First-principles data

Au₆InBi₅ [R32] | r2SCAN+SOC (remark: doubtful) | energy of mixing from AuBi and AuIn in the P63/mmc structure 0.344 meV/atom
Au₆In₅Bi [R32] | DFT-PBEsol (remark: doubtful) | energy of mixing from AuBi and AuIn in the P63/mmc structure -1.594 meV/atom
Au₂InBi [P6̄m2] | HSEsol (remark: doubtful) | energy of mixing from AuBi and AuIn in the P63/mmc structure 6.033 meV/atom